Computed values

formula, space group, system, functional, remark, result
SrAlGeF, P4/nmm, -, DFT-r2SCAN, -, 298 K rms displacement ⟨u_c²⟩^(1/2) of strontium atoms 0.105 angstrom; r.m.s. amplitude of thermal vibration of Sr transverse to the c-axis at T = 298 K 0.093 angstrom; 298 K rms displacement ⟨u_c²⟩^(1/2) of aluminum atoms 0.109 angstrom; r.m.s. amplitude of thermal vibration of Al transverse to the c-axis at T = 298 K 0.085 angstrom; 298 K rms displacement ⟨u_c²⟩^(1/2) of germanium atoms 0.095 angstrom; r.m.s. amplitude of thermal vibration of Ge transverse to the c-axis at T = 298 K 0.090 angstrom
BaTaO2N, P4/mmm, -, DFT-r2SCAN, has imaginary modes, frequency of the most unstable phonon mode -311 cm⁻¹; largest phonon frequency in the Brillouin zone 884 cm⁻¹; highest LO phonon frequency at Γ 740 cm⁻¹
Cu3VSe2S2, "Cmm2, #35", -, r2SCAN+SOC, "The undoped crystal's own electrons and holes change the coefficient by 10 μV/K or more up to 10¹⁸ per cm³ at 900 K, and the second set's often at heavier doping and lower temperature too. Those values hang on the gap, and on giving electrons and holes the same relaxation time. r2SCAN usually makes a gap too narrow. HSE06 gives these bands a gap of 1.77 eV", 600 K conductivity-to-relaxation-time ratio (undoped) 0.00054 ×10¹⁸ per Ω m s; 900 K conductivity-to-relaxation-time ratio (undoped) 0.030 ×10¹⁸ per Ω m s
Cs5SiP3, Pnma, -, r2SCAN and r2SCAN+rVV10, -, electronic dielectric constant 5.55; lattice contribution to the permittivity ε_latt 5.90; refractive index n 2.36; optical birefringence 0.309; electronic zero-frequency reflectivity R(0) 0.163; αe 46.3 Å³ per formula unit
half-Heusler TiIrAs, F-43m, -, DFT-r2SCAN, -, εs 24
TlBiTe2, R-3m, electrons, r2SCAN+SOC, "The undoped crystal's own electrons and holes change the coefficient by 10 μV/K or more up to 10¹⁹ per cm³ at 300 K, up to 10¹⁹ at 600 K and up to 10²⁰ at 900 K, and the second set's often at heavier doping and lower temperature too. Those values hang on the gap, and on giving electrons and holes the same relaxation time. r2SCAN usually makes a gap too narrow. HSE06 gives these bands a gap of 0.05 eV", Seebeck coefficient α for a doping density of 1e+18/cm³ at room temperature -50 uV/K; Seebeck coefficient α for a doping density of 1e+19/cm³ at room temperature -171 uV/K; Seebeck coefficient α for a doping density of 1e+20/cm³ at room temperature -76 uV/K; Seebeck coefficient α for a doping density of 1e+21/cm³ at room temperature -27 uV/K
HgSbAs, "R3m, #160", mobile electrons, HSE06+SOC, -, Seebeck coefficient α for a doping density of 1e+18/cm³ at 600 K -33 uV/K; Seebeck coefficient α for a doping density of 1e+19/cm³ at 600 K -33 uV/K; Seebeck coefficient α for a doping density of 1e+20/cm³ at 600 K -35 uV/K; Seebeck coefficient α for a doping density of 1e+21/cm³ at 600 K -38 uV/K
Mg2CrV3O8, R-3, at 300 K, r2SCAN+U, -, upper cut-off frequency enclosing 50% of the integrated spectral thermal conductivity κ(ω) for 100 nm grains 122 cm⁻¹; upper cut-off frequency enclosing 90% of the integrated spectral thermal conductivity κ(ω) for 100 nm grains 293 cm⁻¹
La2MgNi2, "P4/mbm, #127", Ni 2p3/2 XPS peak, DFT-HSE06, -, binding energy with respect to EF 850.02 eV
HgO, P3221, at 300 K, r2SCAN+rVV10, -, lattice thermal conductivity κL in the a direction 1.6 W/mK; b-axis lattice thermal conductivity 1.6 W/mK; c-axis phonon thermal conductivity kph 2.5 W/mK
Ga2AlCrO6, "R3, #146", 600 K, r2SCAN+U, -, ω at 50% κph accumulation 90 cm⁻¹; ω at 90% κph accumulation 256 cm⁻¹
Ba2ZnB6O12, "P-1, #2", holes, HSE06+SOC, -, Seebeck coefficient α for a doping density of 1e+18/cm³ at room temperature 656 uV/K; Seebeck coefficient α for a doping density of 1e+19/cm³ at room temperature 458 uV/K; Seebeck coefficient α for a doping density of 1e+20/cm³ at room temperature 259 uV/K; Seebeck coefficient α for a doping density of 1e+21/cm³ at room temperature 56 uV/K
MnP2O6, "C2/c, #15", -, r2SCAN+U, -, specific heat at constant volume at 298 K 0.676 J/g·K
GaCr3TiSe8, R3m, at 300 K, DFT-r2SCAN, -, upper cut-off frequency enclosing 50% of the integrated spectral thermal conductivity κ(ω) for 100 nm grains 53 cm⁻¹; upper cut-off frequency enclosing 90% of the integrated spectral thermal conductivity κ(ω) for 100 nm grains 108 cm⁻¹
BaSrNiWO6, "F-43m, #216", -, r2SCAN+U, -, lattice vibrational free energy at 50 K 58 meV/atom; lattice vibrational free energy at 100 K 56 meV/atom; lattice vibrational free energy at 200 K 43 meV/atom; lattice vibrational free energy at 298 K 23 meV/atom; lattice vibrational free energy at 600 K -78 meV/atom; lattice vibrational free energy at 1000 K -267 meV/atom
B2 ScRu, "Pm-3m, #221", -, DFT-r2SCAN, -, ρ(300 K) 7 μΩ cm